Computed values

We ran DFT-r2SCAN on the CuAl(11-20) surface [P-6m2] (4.1 Å thick film) and found that its mean distance to the nearest neighbour is 2.447 Å, its distance between the film's outermost nuclei is 2.838 Å and its shortest distance between two atoms is 2.391 Å.

When the ordered Hf0.5Zr0.5O2(100) surface [Pmmn] (3.5 Å thick film) is calculated with BLYP, the ionization energy is 5.6 eV.

We ran DFT-r2SCAN on the TaHfN2(11-20) surface [P-6m2] (7.5 Å thick film) and found that its mean distance to the nearest neighbour is 2.112 Å, its distance between the film's outermost nuclei is 6.031 Å and its shortest distance between two atoms is 2.001 Å.

We ran DFT (LDA) on the (0001) surface of ilmenite-type MgGeO3 [R-3] (18.3 Å film) and found that its electron affinity is 2.2 eV.

When a neutral Cd-on-Hg antisite in Cd2HgSeTe2 [P3m1] (24-atom cell) is calculated with DFT-r2SCAN, the calculated widest gap near the Fermi level is 0.325 eV and the calculated gap between filled and empty levels is 0.325 eV.

We ran DFT-PBE on substitutional Zr on the Ti site (Zr_Ti) (next to 3 Ge and 7 Si) in ordered TiGe0.5Si1.5 [C2] (1 of 12 replaced) and found that its density of states within about 0.4 eV of the Fermi level is 0.362 states/eV per atom.

We ran r2SCAN+rVV10 on the zinc-blende Si0.5Ge0.5(110) surface (H-terminated 9.8 Å slab) and found that its electron affinity is 3.4 eV.

We ran DFT-r2SCAN on the NiPtCoRu(110) surface [P4mm] (7.4 Å thick film) (remark: doubtful: it includes the strain energy of another functional's geometry) and found that its surface energy is 2.4 J/m2.

We ran DFT-PBE on CdMg2 [Cmcm] (remark: doubtful) and found that its density of states within about 0.4 eV of the Fermi level is 0.307 states/eV per atom.

We ran GFN1-xTB (tight binding) on substitutional B on the C site (B_C) (site 5 of 5) in TaSi4C5 [R3m] (x_B = 5%) and found that its density of states within about 0.4 eV of the Fermi level is 0.348 states/eV per atom.

When a neutral Sb vacancy (V_Sb) in SbTe2 [P-3m1] (cell size N_atoms = 27) is calculated with WC, the density of states within about 0.4 eV of the Fermi level is 0.648 states/eV per atom.

We ran SevenNet-0 (machine-learned potential) on a neutral Ni vacancy (V_Ni) in NiPdGeSi [P2_1/m] (32-atom cell, μ_i = μ_i(pure element)) and found that its formation energy is 1.0 eV.

We ran DFT-r2SCAN on V substituting for Ti in ZrTiO4 [C2/m] (1 in 6) (remark: doubtful) and found that its largest spin moment on one atom is 0.708 μB.

When the (11-20) surface of Ti2CO [R-3m] (6.0 Å film) is calculated with DFT (LDA), the density of states within about 0.2 eV of the Fermi level is 0.568 states/eV per atom.

We ran PBE+D3(BJ) on monoclinic InSe [C2/m] and found that its mean spacing of the layers is 4.211 Å.

When a neutral N vacancy (V_N) (site 5 of 6) in Al4GaInN6 [Cm] (cell size N_atoms = 36) is calculated with DFT-PBE (remark: doubtful: the moment doesn't fit the electron count, so bands are partly filled on this k-mesh), the net spin moment of the cell is 0.685 μB and the largest spin moment on one atom is 0.044 μB.

We ran rSCAN on a neutral Al vacancy (V_Al) (next to 4 P) in GaAl2P2As [P3m1] (24-atom cell, μ_i = μ_i(pure element)) (remark: doubtful: it includes the strain energy of another functional's geometry) and found that its formation energy is 5.2 eV.

When Al5Ni2CoRh2 [C2/m] is calculated with DFT-PBEsol, the density of states within about 0.2 eV of the Fermi level is 0.459 states/eV per atom.

We ran DFT-PBE on a neutral Ni-on-Lu antisite (Ni_Lu) in AlNiReLu [F-43m] (cell size N_atoms = 32) and found that its density of states within about 0.4 eV of the Fermi level is 0.802 states/eV per atom.

When a neutral Se vacancy (V_Se) in orthorhombic PdSe2 (supercell of 24 atoms, under selenium-rich conditions) is calculated with DFT-r2SCAN (remark: doubtful: it includes the strain energy of another functional's geometry), the formation energy is 1.4 eV.

We ran DFT (LDA) on substitutional Hg on the In site (Hg_In) in zinc-blende InP (1 of 16 replaced) (remark: doubtful: it includes the strain energy of another functional's geometry) and found that its substitution energy is 1.2 eV.

Experiment gives Fe3N (P6322) a = 2.7 Å (hexagonal, hcp iron subcell). When Fe3N [P6_322] is calculated with DFT-PBE, the lattice constant a is 4.656 Å and the lattice constant c is 4.313 Å.

When Br substituting for Te in tetragonal InTe [I4/mcm] (25% Br) is calculated with DFT-PBE, the lattice constant a is 8.501 Å, the lattice constant c is 7.450 Å, the mean distance from the doped site to its 2 nearest neighbours is 2.899 Å and the change in volume per atom is -0.029 %.

We ran DFT-PBEsol on substitutional In on the Si site (In_Si) in willemite-II Si3N4 [I-43d] (1 of 12 replaced) and found that its net spin moment of the cell is 0.994 μB and its largest spin moment on one atom is 0.075 μB.